Calculations on tetragonal Zr5N4 (space group I4/m) (spin-orbit: if heavy) with linear response in r²SCAN yield an electron-phonon coupling strength of 0.81.
With r²SCAN with independent particles and HSE06's gap, where absorption reaches 1 per μm, we obtain for tetragonal BaLa2NbN4F (space group I4/mcm) (remark: 0.75 eV above the gap) an E(α = 1 μm⁻¹) of 2.69 eV.
With DD-r²SCANH with spin-orbit coupling, we obtain for monoclinic Zn2TiGeN4 (space group Pc) a minimum direct energy gap less the fundamental gap with the dielectric-dependent hybrid DD-r²SCANH of 0.03 eV.
Calculations on monoclinic lanthanum metaborate (LaB3O6) (space group Cc) with MPB, on r²SCAN with the gap of HSE06 yield a shortest anomalous-dispersion wavelength λ_min of a waveguide of 471 nm.
Calculations on orthorhombic ZnGaAlO4 (space group Imma) with r2SCAN meta-GGA yield a ΔHf of -2.44 eV/atom.
Calculations on cubic Sc3PS3 (space group Pm-3m) with r²SCAN+rVV10 yield a density ρ of 3.12 g cm⁻³, a formation energy with respect to competing phases of 111 meV per atom and a cohesive energy of the solid of 5.59 eV/atom.
Calculations on 2H-WTe2 (space group P63/mmc) with rev-vdW-DF2 yield a total magnetic moment per atom of 0.00 μB/atom.
Calculations on trigonal MgSc5S6 (space group P-3m1) with r2SCAN meta-GGA yield a density ρ of 3.45 g cm⁻³, a formation energy with respect to competing phases of 26 meV per atom, a cohesive energy of the solid of 5.32 eV/atom and a density of states at the Fermi level of 0.50 per eV per atom.
With HSE06+D3, we obtain for trigonal Ba3MgCd5As6 (space group P31m) a calculated min. direct gap of 1.30 eV, a calculated band gap with SOC of 1.19 eV, a density ρ of 6.17 g cm⁻³ and a formation energy with respect to competing phases of 0 meV per atom.
With r2SCAN meta-GGA, we obtain for trigonal ScHf2Ir2PtSb3 (space group P3m1) a cell volume per atom of 21.0 Å³/atom.
Calculations on tetragonal Be3Hf2O7 (space group P-421m) with HSE06 hybrid DFT yield a calculated band gap Eg of 5.60 eV.
With DFT-LDA, we obtain for orthorhombic YGe3 (111) (space group Cmcm) a surface energy σ of 1.18 J/m^2.